## Mn4Co3NiAl4Si4 [P-43m]
DFT-PBEsol results
remark: doubtful: it includes the strain energy of another functional's geometry
energy of mixing from MnCoAlSi and MnNiAlSi in the F-43m structure: -13.22 meV/atom

## Mn2CoNiAl2Si2 [P-4m2]
DFT-PBEsol results
remark: doubtful: it includes the strain energy of another functional's geometry
energy of mixing from MnCoAlSi and MnNiAlSi in the F-43m structure: -23.50 meV/atom